Formula  Space group  Functional  Result
Ga4SbP3  Amm2, No. 38  the study of doping limits (r²SCAN+rVV10, against HSE06's band edges)  n-type doping limit below the conduction-band bottom -0.26 eV; p-type doping limit above the valence-band top -1.15 eV; lower doping limit -1.15 eV
InGeSe  R-3m  the study of doping limits (r²SCAN+rVV10, against HSE06's band edges)  n-type doping limit below the conduction-band bottom -0.65 eV; p-type doping limit above the valence-band top -0.57 eV
SmLuO3  Pnma, No. 62  the study of doping limits (r²SCAN, against HSE06's band edges)  n-type doping limit below the conduction-band bottom 0.92 eV
GeSeS  P2_1/c, No. 14  the study of doping limits (r²SCAN+rVV10, against HSE06's band edges)  n-type doping limit below the conduction-band bottom -0.23 eV; p-type doping limit above the valence-band top -0.05 eV
AgCuIn2Te2Se2  C2, No. 5  the study of doping limits (r²SCAN+rVV10, against HSE06's band edges)  n-type doping limit below the conduction-band bottom 0.09 eV; p-type doping limit above the valence-band top -0.09 eV
ErTaO4  P2/c, No. 13  the study of doping limits (r²SCAN, against HSE06's band edges)  n-type doping limit below the conduction-band bottom 0.45 eV; p-type doping limit above the valence-band top 1.15 eV
monoclinic As2Se3  P21/c  the study of doping limits (r²SCAN+rVV10, against HSE06's band edges)  n-type doping limit below the conduction-band bottom 0.23 eV; p-type doping limit above the valence-band top -0.08 eV
vacancy-ordered double perovskite Rb2ZrCl6  Fm-3m, No. 225  the study of doping limits (r²SCAN+rVV10, against HSE06's band edges)  n-type doping limit below the conduction-band bottom -0.459 eV
CuZn2GaTe4  I-42m, No. 121  the study of doping limits (r²SCAN, against HSE06's band edges)  n-type doping limit below the conduction-band bottom 0.82 eV; p-type doping limit above the valence-band top 0.07 eV; higher doping limit 0.82 eV
Na2ZrTeO6  R-3  the study of doping limits (r²SCAN, against HSE06's band edges)  n-type doping limit below the conduction-band bottom 1.26 eV
Mg2Ge2As3P  C2, No. 5  the study of doping limits (r²SCAN, against HSE06's band edges)  n-type doping limit below the conduction-band bottom 0.24 eV; p-type doping limit above the valence-band top 0.21 eV
Pm2Se3  Pnma, No. 62  the study of doping limits (r²SCAN, against HSE06's band edges)  n-type doping limit below the conduction-band bottom -1.51 eV; p-type doping limit above the valence-band top -0.17 eV